Simulation summary

Formula	Space group	System	Method	Remark	Result
HfZrO4	Cmmm	Ce on Zr's site	r2SCAN	-	Bader charge of the Ce atom (defect charge 0) 2.43 e; Bader charge of the Ce atom (defect charge -1) 2.14 e
tetragonal perovskite barium titanate	-	Ce at the Ba position	r2SCAN	the perfect host is probably unstable at 0 K	Bader charge of the Ce atom (defect charge +2) 2.39 e; Bader charge of the Ce atom (defect charge +1) 2.19 e